Computed values

Task: estimate the G0W0@r2SCAN, before the exciton result for Ge(TeO3)2 (P21/c).
Answer: calculated fundamental gap from G0W0 without electron–hole interaction 6.28 eV